DFT results

Within PBEsol, a gallium dopant on a silicon site (Ga<sub>Si</sub>) (next to 1 C) in trigonal Si<sub>3</sub>CGe<sub>2</sub> (space group P3m1) (1 in 12) is found to have a DOS within ~0.4 eV of E<sub>F</sub> of 0.168 states/eV per atom.

Within r²SCAN, an arsenic dopant on a silicon site (As<sub>Si</sub>) (site 7 of 7) in rhombohedral ordered Sn<sub>0.3</sub>Si<sub>0.7</sub> (space group R3m) (14.3% As) is found to have a DOS within ~0.4 eV of E<sub>F</sub> of 0.131 states/eV per atom.